First-principles data

compound	case	functional	remark	result
amorphous In-Ga oxide (In:Ga = 1:5)	O atom (bonded to 3 Ga; 2.68 Å from the defect) at interstitial H (charge -1; as H on metal; nearest metals Ga at 1.5 Å, Ga at 2.8 Å, Ga at 3.1 Å, Ga at 3.3 Å and In at 3.4 Å)	HSE06 on r2SCAN geometries	such values missed their lab check; a learned potential made the glass; usually not the lowest form at this charge	quadrupole coupling C_Q of ¹⁷O 5.30 MHz
Pt-doped Rh(110) (one substitutional dopant, site 5.2 Å below the surface)	-	RPBE on rescaled rev-vdW-DF2 geometries	the same calculation in rev-vdW-DF2 missed its lab check on pure metals	substitution energy (Pt taken from solid Pt, Rh returned to solid Rh) -0.05 eV